Zn7MgSe8 [F-43m], Cu-for-Zn substitution, ordered alloy, 4b site with 4 Se nearest neighbors at an average distance of 2.47 Å, chemical potentials set to those of the pure elements by r2SCAN with HSE06 band edges (remark: not checked against measurements) => formation energy with Fermi level in mid gap 1.59 eV, most stable charge with Fermi level in mid gap -1 e
Zn2SnO4 [P4122], interstitial Ar, with the pure elements as reservoirs by r2SCAN with HSE06 band edges (remark: a lower state may be missing; not checked against measurements) => formation energy with Fermi level in mid gap 5.80 eV, most stable charge with Fermi level in mid gap 0.00 e
2H-MoSe2 [P63/mmc], Ca-for-Mo substitution, each chemical potential set to the energy per atom of the pure element by HSE (remark: a hybrid suits this metal reservoir poorly; not checked against measurements) => formation energy with Fermi level in mid gap 1.99 eV, most stable charge with Fermi level in mid gap -1 e, formation energy with Fermi level at valence band top (charge 0) 2.44 eV, formation energy with Fermi level at valence band top (charge -1) 2.69 eV, formation energy with Fermi level at valence band top (charge -2) 3.66 eV
zincblende InSb, K-for-In substitution, each chemical potential set to the energy per atom of the pure element by HSE (remark: an unsure finite-size correction; not converged with the cell's size; not checked against measurements) => formation energy with Fermi level in mid gap 2.10 eV, most stable charge with Fermi level in mid gap 0.00 e, formation energy with Fermi level at valence band top (charge 0) 2.10 eV
Ge4SeS3 [P-1], Mg-for-Ge substitution, ordered alloy, site 2i, nearest neighbors S ×3, mean distance 2.44 Å, μ set to pure-element values by HSE (remark: not checked against measurements) => formation energy with Fermi level in mid gap -1.91 eV, most stable charge with Fermi level in mid gap 0.00 e, formation energy with Fermi level at valence band top (charge 0) -1.91 eV
ZnMgO2 [Pmc21], Na-for-Mg substitution, ordered structure, atoms exchanged with the bulk elements by rev-vdW-DF2 with HSE06 band edges (remark: not checked against measurements) => formation energy with Fermi level in mid gap 4.01 eV, most stable charge with Fermi level in mid gap -1 e
Al2SbAs [P-4m2], Te-for-As substitution, ordered structure, atoms exchanged with the bulk elements by rev-vdW-DF2 with HSE06 band edges (remark: not checked against measurements) => formation energy with Fermi level in mid gap 0.33 eV, most stable charge with Fermi level in mid gap 1 e
Te-I, substitutional Sn dopant, each chemical potential set to the energy per atom of the pure element by HSE (remark: an unsure finite-size correction; not checked against measurements) => formation energy with Fermi level in mid gap 0.31 eV
Zn4SeS3 [P-43m], interstitial Fe, an ordered alloy, with the pure elements as reservoirs by HSE (remark: a lower state may be missing; a hybrid suits this metal reservoir poorly; not checked against measurements) => formation energy with Fermi level in mid gap 1.80 eV, most stable charge with Fermi level in mid gap 1 e, formation energy with Fermi level at valence band top (charge +2) -1.05 eV, formation energy with Fermi level at valence band top (charge +1) 0.28 eV, formation energy with Fermi level at valence band top (charge 0) 3.22 eV
CdMg3Te4 [P-43m], Mo-for-Cd substitution, ordered structure, atoms exchanged with the bulk elements by HSE (remark: a hybrid suits this metal reservoir poorly; not checked against measurements) => formation energy with Fermi level in mid gap 2.99 eV, most stable charge with Fermi level in mid gap 0.00 e, formation energy with Fermi level at valence band top (charge +2) 1.39 eV, formation energy with Fermi level at valence band top (charge +1) 1.86 eV, formation energy with Fermi level at valence band top (charge 0) 2.99 eV, formation energy with Fermi level at valence band top (charge -1) 5.11 eV
BiSbTe3 [P2/m], As in an interstitial position, alloy with ordered site occupancies, growth conditions best suited to forming the defect, μ_As − μ_As(elemental) = 0 eV by r2SCAN+rVV10 with HSE06 band edges (remark: an unsure finite-size correction; a lower state may be missing; not checked against measurements) => formation energy with Fermi level in mid gap 1.80 eV
zincblende GaSb, I-for-Sb substitution, each chemical potential set to the energy per atom of the pure element by rev-vdW-DF2 with HSE06 band edges (remark: an unsure finite-size correction; not checked against measurements) => formation energy with Fermi level in mid gap 1.27 eV, most stable charge with Fermi level in mid gap 2 e
α-TeO2 [P41212], Li-for-Te substitution, each chemical potential set to the energy per atom of the pure element by r2SCAN with HSE06 band edges (remark: not checked against measurements) => formation energy with Fermi level in mid gap -0.63 eV, most stable charge with Fermi level in mid gap -3 e
WO3 [P21/c], Pt on W's site, in the growth that favours it most, with chemical potentials relative to the elements of 0 eV for Pt and -5.96 eV for W by r2SCAN with HSE06 band edges (remark: not checked against measurements) => formation energy with Fermi level in mid gap 3.61 eV
orthorhombic Sb2Se3, F in an interstitial position, each chemical potential set to the energy per atom of the pure element by r2SCAN+rVV10 with HSE06 band edges (remark: a lower state may be missing; not checked against measurements) => formation energy with Fermi level in mid gap -2.69 eV, most stable charge with Fermi level in mid gap -1 e
AlGa3P4 [P-43m], Mg-for-Ga substitution, ordered structure, atoms exchanged with the bulk elements by HSE (remark: not checked against measurements) => formation energy with Fermi level in mid gap 0.25 eV, most stable charge with Fermi level in mid gap -1 e, formation energy with Fermi level at valence band top (charge -1) 1.39 eV
zincblende BP, Li-for-B substitution, each chemical potential set to the energy per atom of the pure element by HSE (remark: not checked against measurements) => formation energy with Fermi level in mid gap 3.94 eV, most stable charge with Fermi level in mid gap -1 e, formation energy with Fermi level at valence band top (charge +1) 4.04 eV, formation energy with Fermi level at valence band top (charge 0) 4.37 eV, formation energy with Fermi level at valence band top (charge -1) 4.92 eV, formation energy with Fermi level at valence band top (charge -2) 6.08 eV
rhombohedral TiBaO3 [R3m], Si in an interstitial position, each chemical potential set to the energy per atom of the pure element by r2SCAN with HSE06 band edges (remark: a lower state may be missing; not checked against measurements) => formation energy with Fermi level in mid gap -0.26 eV, most stable charge with Fermi level in mid gap 4 e
AlInP2 [P-4m2], Sn-for-In substitution, each chemical potential set to the energy per atom of the pure element by HSE (remark: a lower state may be missing; not checked against measurements) => formation energy with Fermi level in mid gap 0.72 eV, most stable charge with Fermi level in mid gap 1 e, formation energy with Fermi level at valence band top (charge +1) -0.41 eV, formation energy with Fermi level at valence band top (charge 0) 1.70 eV, formation energy with Fermi level at valence band top (charge -1) 3.87 eV
rhombohedral YOF [R-3m], Re-for-Y substitution, each chemical potential set to the energy per atom of the pure element by r2SCAN with HSE06 band edges (remark: not checked against measurements) => formation energy with Fermi level in mid gap 8.85 eV, most stable charge with Fermi level in mid gap 2 e
AlGa7As8 [F-43m], H-for-As substitution, ordered alloy, 16e Wyckoff site, 4-fold Ga coordination, average bond length 2.46 Å, chemical potentials of the pure elements by r2SCAN with HSE06 band edges (remark: not checked against measurements) => formation energy with Fermi level in mid gap 3.34 eV, most stable charge with Fermi level in mid gap 0.00 e
Al3InP4 [P-43m], W in an interstitial position, ordered structure, atoms exchanged with the bulk elements by HSE (remark: a lower state may be missing; a hybrid suits this metal reservoir poorly; not checked against measurements) => formation energy with Fermi level in mid gap 4.34 eV, most stable charge with Fermi level in mid gap 1 e, formation energy with Fermi level at valence band top (charge +3) 2.15 eV, formation energy with Fermi level at valence band top (charge +2) 2.37 eV, formation energy with Fermi level at valence band top (charge +1) 3.14 eV, formation energy with Fermi level at valence band top (charge 0) 4.47 eV
Al8SbAs7 [F-43m], Mg in an interstitial position, ordered structure, atoms exchanged with the bulk elements by rev-vdW-DF2 with HSE06 band edges (remark: a lower state may be missing; not checked against measurements) => formation energy with Fermi level in mid gap 1.08 eV, most stable charge with Fermi level in mid gap 2 e
stibnite Sb2S3 [Pnma], interstitial Pd, with the pure elements as reservoirs by r2SCAN+rVV10 with HSE06 band edges (remark: a lower state may be missing; not checked against measurements) => formation energy with Fermi level in mid gap 0.40 eV, most stable charge with Fermi level in mid gap 0.00 e